DFT results

crystal; case; method; remark; outward kinetic energy left to the SF2 once it has escaped (estimated after a recoil of 2.554 eV) [eV]
monolayer of MoS2, then modified (added F: 1.4 per nm²); recoil ejection of SF2 from the surface, kick along the outward normal to the group SF2 as a whole, which has 3 S-Mo bonds to the surface and whose S lies 1.35 Å below the highest atom, 1.40 nm² cell at 0 K; r2SCAN molecular dynamics; "not checked against measurements; may be off, as the trajectory didn't conserve energy well"; 0.17